DFT results

| Compound | Space group | Theory | Result |
|---|---|---|---|
| ScHgCsSe3 | Cmcm | r2SCAN, of the electrons alone, at long wavelengths | birefringence Δn 0.635; refractive index 2.522 |
| Sc6RhTe2 | P-62m | r²SCAN | site magnetic moment (max.) 0.10 μB; magnetisation μ0M 0.06 T; absolute value of the spin polarization at EF 14 %; magnetic energy difference ΔE = E_other − EFM (lowest-energy other order) 2 meV per magnetic atom |
| Pr3Nb2N6 | I4/mmm | r²SCAN | average volume per atom 14.9 Å³ per atom |
| ZnInAlS4 | I-4 | r2SCAN+rVV10 | average volume per atom 22.3 Å³ per atom |
| SnCa3H2 | Cmcm | HSE | formation enthalpy -0.69 eV atom⁻¹ |
| CdAs2 | I4_122 | r2SCAN+D4 | average volume per atom 25.0 Å³ per atom |
| Ti2Li2O5 | Ccc2 | r²SCAN | high-frequency relative permittivity 3.19; wavenumber of the lowest optical phonon at the Γ point 89 1/cm |
| NaCoC2O6 | P-31c | HSE | calculated minimum direct band gap 4.28 eV |